We ran r²SCAN on Mg4Pt3AuGa2 (C2) and found that its ρ is 9.545 g/cm3, its mean nearest-neighbour distance is 2.601 Å, its length of lattice vector a is 8.866 Å, its cell length b is 5.482 Å, its c-axis lattice parameter is 8.275 Å and its β (conventional cell) is 118.2 degrees.

We ran AK13 on tetragonal CdBeSe2 (I-42d) and found that its harmonic average of the effective mass of holes over crystal directions is 0.640 m_e.

When tetragonal KCu2As2 (I4/mmm) is calculated with GGA-PBEsol, the resistivity ρ at 300 K is 20.4 micro-ohm cm.

When monoclinic LuHTeSe (Pm) is calculated with rVV10, the harmonic average of the effective mass of holes over crystal directions is 0.306 m_e, the Hill shear modulus is 15.27 GPa, the aggregate Young's modulus Y (VRH) is 38.11 GPa and the Poisson's ratio ν_H in the Hill approximation is 0.247.

When Mg2SO (Cmmm) is calculated with r²SCAN+D3(BJ), the maximum zone-centre phonon frequency ω_max of the modelled cell is 557.8 cm⁻¹ and the ΔH_mix relative to MgS (P42/mnm) and MgO (P42/mnm) is 71.17 meV per atom.

When trigonal Cs2LiIrBr6 (P-3m1) is calculated with r²SCAN, the static dielectric constant is 7.0.

We ran GGA-PBEsol on trigonal ScGa4AlAs6 (P3m1) (remark: doubtful: the cell is unstable against strain in DFT) and found that its stiffness matrix element C11 is 111.4 GPa, its stiffness matrix element C12 is 47.49 GPa, its stiffness matrix element C13 is 37.40 GPa, its stiffness matrix element C33 is 134.8 GPa and its stiffness matrix element C44 is -18.95 GPa.

We ran r²SCAN on monoclinic K2Al2P2S (C2/m) and found that its lowest zone-center optical phonon frequency (negative if imaginary) is 74.01 cm⁻¹, its directionally averaged lattice thermal conductivity κ_L at room temperature is 2.823 W/(m·K) and its orientation-averaged phonon thermal conductivity at room temperature for isotopically pure material is 2.832 W/(m·K).

We ran r²SCAN on BaZrN2 (P4/nmm) (remark: doubtful) and found that its lattice thermal conductivity in the c direction at room temperature is 4.157 W/(m·K).

We ran HSE06+D3 on trigonal ZrTiSnSe6 (P3m1) (+0.5% uniaxial strain along [0001]) and found that its mean ε_trans is -0.015 %.

When CdHg5S4Te2 (P3m1) (+3% uniaxial strain along [11-20]) is calculated with Stillinger-Weber (force field), the lowest zone-center optical phonon frequency (negative if imaginary) is 23.21 cm⁻¹.

When tetragonal MgScNO (P4/mmm) (at 7.5 GPa) is calculated with HSEsol, the calculated min. direct gap is 1.814 eV.

When orthorhombic HfZr2Pt3Ga3 (Amm2) is calculated with GGA-PBEsol, the Debye temperature (elastic) is 318.6 K.

We ran MS-B86bl on hexagonal TiPtGe (P-6m2) and found that its E_f is -0.87 eV/atom.

When Cd2Zn2STe3 (P3m1) is calculated with AM05, the stiffness matrix element C33 is 96.50 GPa, the stiffness matrix element C44 is 13.19 GPa, the Poisson's ratio ν_H in the Hill approximation is 0.362, the longitudinal wave velocity of the polycrystalline aggregate is 3.587 km/s, the polycrystalline transverse sound velocity is 1.669 km/s and the Debye temperature (elastic) is 182.9 K.

We ran rev-vdW-DF2 on orthorhombic HfNbC (Fmmm) and found that its N(E) within ~0.2 eV of E_F is 0.470 states/eV per atom.

When trigonal Bi4As2Se3 (P-3m1) (-1% uniaxial strain along [1-100]) is calculated with r²SCAN+D3(BJ), the calculated min. direct gap is 0.541 eV.

When rhombohedral CuCN (R3m) is calculated with r²SCAN+D3(BJ) (remark: doubtful: it relaxed to a cell whose proportions differ from the given one's by over 8%), the lowest zone-center optical phonon frequency (negative if imaginary) is 171.5 cm⁻¹.

When orthorhombic TaMoCo2 (Pmmm) is calculated with HSE, the calculated band gap is 0.00 eV.

We ran r²SCAN on MgMnO2 (P4/mmm) (remark: not the ground state) and found that its maximum zone-centre phonon frequency ω_max of the modelled cell is 563.6 cm⁻¹ and its largest local spin magnetic moment μ_spin is 4.379 μB.

We ran HSE on orthorhombic ordered W0.25Mo0.75 (Immm) and found that its lowest zone-center optical phonon frequency (negative if imaginary) is 137.3 cm⁻¹.

When hexagonal PdO2 (P6_3mc) (+1.5% biaxial strain in the (0001) plane, other dimensions held) is calculated with HSE06+D3(BJ), the calculated band gap is 2.47 eV.

When CsLiTe (P-6m2) is calculated with PBEsol+D3, the harmonic average of the effective mass of holes over crystal directions is 0.813 m_e.

When tetragonal Ca2TeO (P4/mmm) is calculated with SOGGA, the average volume per atom is 23.8 A^3/atom.

When monoclinic LaScTa2O8 (C2) (-1% biaxial strain in the (100) plane) is calculated with r²SCAN, the length of lattice vector a is 6.969 Å, the cell length b is 10.90 Å, the c-axis lattice parameter is 4.985 Å, the ρ is 7.596 g/cm3, the mean nearest-neighbour distance is 1.966 Å and the shortest bond length from Sc to its first coordination sphere is 2.161 Å.

When CuSnF6 (P-1) (-3% uniaxial strain along [010]) is calculated with MN15, the magnetization M is 0.12 μB/atom.

When Be2PN3 (Cmc21) (-0.75% uniaxial strain along [001]) is calculated with r²SCAN, the longest N–X distance (X = first-shell neighbor) is 1.836 Å and the mean ε_trans is 0.090 %.

When hexagonal SrPtAs (P6_3/mmc) is calculated with HSE, the E_f is -1.14 eV/atom.

When Ag2GaBSe4 (I-4) is calculated with PET-OMAD-S (machine-learned potential), the Hill shear modulus is 17.22 GPa, the aggregate Young's modulus Y (VRH) is 47.59 GPa, the stiffness matrix element C11 is 91.77 GPa, the stiffness matrix element C12 is 59.77 GPa, the stiffness matrix element C13 is 57.48 GPa and the stiffness matrix element C33 is 75.52 GPa.

We ran r²SCAN on Li2Al2SSe3 (C2) (remark: without LO-TO splitting) and found that its highest optical phonon frequency at Γ is 416 cm⁻¹.

When tetragonal Mg3Sc4Al (P4/mmm) is calculated with HISS, the average volume per atom is 22.2 A^3/atom.

We ran r²SCAN on monoclinic MgZnHg4Se4Te2 (Cm) (at 8 GPa) and found that its average volume per atom is 24.7 A^3/atom.